DFT-r2SCAN run on NPtZr2 (Cmcm) finished: density = 10.52 g/cm³, energy above competing phases = 107 meV/atom, cohesive energy = 6.93 eV/atom, states at Fermi level = 0.70 per eV per atom
r²SCAN+rVV10 run on BaBiKTe (P21/m) finished: density = 5.54 g/cm³, energy above competing phases = 131 meV/atom, cohesive energy = 3.21 eV/atom, states at Fermi level = 0.09 per eV per atom
r²SCAN+rVV10 run on As2Ba3Rb3Sb (P-62m) finished: density = 4.34 g/cm³, cohesive energy = 2.95 eV/atom
r²SCAN+rVV10 run on AuH7K3Pd2 (Pmmm) finished: density = 5.08 g/cm³, cohesive energy = 2.69 eV/atom, states at Fermi level = 0.099 per eV per atom
r²SCAN+rVV10 run on PN2H (Cc) finished: density = 2.63 g/cm³, energy above competing phases = 10 meV/atom, cohesive energy = 4.38 eV/atom
DFT-r2SCAN run on IrPS (Pmn21) finished: density = 9.04 g/cm³, energy above competing phases = 36 meV/atom, cohesive energy = 5.34 eV/atom; vs lab value: IrPS (pyrite type): density = 9.4 g/cm³ (298 K, X-ray density)
r²SCAN+rVV10 run on 1T-Se2Sn (P-3m1) finished: density = 5.82 g/cm³, energy above competing phases = -67 meV/atom, cohesive energy = 3.40 eV/atom; vs lab value: density = 6.01 g/cm³ (trigonal), cohesive energy = 3.03 eV per atom (heats of formation)
DFT-r2SCAN run on AgCu2SbTe4 (I-42m) finished: density = 6.09 g/cm³, cohesive energy = 2.87 eV/atom, states at Fermi level = 0.128 per eV per atom
r²SCAN+rVV10 run on H4Li2Mg (I4/mmm) finished: density = 0.98 g/cm³, energy above competing phases = 136 meV/atom, cohesive energy = 2.32 eV/atom
DFT-r2SCAN run on Be4C4CaLa (P4/mmm) finished: density = 4.26 g/cm³, energy above competing phases = 261 meV/atom, cohesive energy = 5.18 eV/atom, states at Fermi level = 0.30 per eV per atom
DFT-r2SCAN run on Ba2N (P-3m1) finished: density = 4.50 g/cm³, cohesive energy = 3.54 eV/atom, states at Fermi level = 0.57 per eV per atom
DFT-r2SCAN run on HfPRh6Si3 (P-6m2) finished: density = 9.86 g/cm³, energy above competing phases = 51 meV/atom, cohesive energy = 6.05 eV/atom, states at Fermi level = 0.41 per eV per atom